crystal & system & method & remark & energy relative to adsorbed N [eV] \\
\hline
N at a subsurface interstitial site of Rh(100) & least strongly bound atom of the N adlayer (5.2 nm⁻², 3 per cell), lowest-energy site at a depth of up to 2.15 Å, other adatoms remaining on the surface & RPBE on rescaled rev-vdW-DF2 geometries & the same calculation in rev-vdW-DF2 missed its lab check on pure metals & 1.27 \\
subsurface interstitial N under the Mo/Si-terminated tetragonal MoSi2(110) surface & the most weakly bound atom of an adsorbed layer of 9.3 N atoms/nm² (5 per cell), with the others left on the surface, most stable site up to 2.15 Å deep & BEEF-vdW on rescaled rev-vdW-DF2 geometries & the same calculation in rev-vdW-DF2 missed its lab check on pure metals; the layer reconstructs the surface, and other reconstructions may be lower; a whole plane shifted sideways, so it may depend on the slab's size; reference state: metastable, as a structure with another adatom moved lies lower & -0.76 \\
N at a subsurface interstitial site of Mo(100) & N: 1.3 at./nm², strongest-binding site ≤ 2.15 Å deep & BEEF-vdW on rescaled rev-vdW-DF2 geometries & the same calculation in rev-vdW-DF2 missed its lab check on pure metals; run without spin, though it may be magnetic; reference state: run without spin, though it may be magnetic & 2.10 \\
nitrogen interstitial in the subsurface region of NbSi2(10-12) (Si-terminated) & least strongly bound atom of the N adlayer (4.9 nm⁻², 5 per cell), lowest-energy site at a depth of up to 2.15 Å, other adatoms remaining on the surface & r²SCAN+rVV10 on rescaled rev-vdW-DF2 geometries & the same calculation in rev-vdW-DF2 missed its lab check on pure metals & 0.64 \\
N at a subsurface interstitial site of Cu(111) & least strongly bound atom of the N adlayer (5.9 nm⁻², 3 per cell), lowest-energy site at a depth of up to 2.15 Å, other adatoms remaining on the surface & r²SCAN+rVV10 on rescaled rev-vdW-DF2 geometries & the same calculation in rev-vdW-DF2 missed its lab check on pure metals; this atom moved to a lower site on the surface, so it may no longer be the most weakly bound; metastable, as a structure with a displaced host atom lies lower; reference state: metastable, as a structure with two adatoms bonded lies lower & 0.45 \\